First-principles data

Calculations on the reaction SiHOCH(CH2N(CH3)2)(CH3)* → SiOCH(CH2N(CH3)2)(CH3)* + H* on Ni(111) with rev-vdW-DF2 (remark: not checked against measurements) yield a reaction energy with each species adsorbed separately of -0.39 eV.
With optB88-vdW//rev-vdW-DF2, we obtain for the reaction Ir(Me-amd)(CO)2* → Ir(Me-amd)(CO)* + CO* on Ir(111) (Me-amd: N,N'-dimethylacetamidinate) (remark: this method puts whole depositions too far uphill) a reaction energy with each species adsorbed separately of -0.37 eV.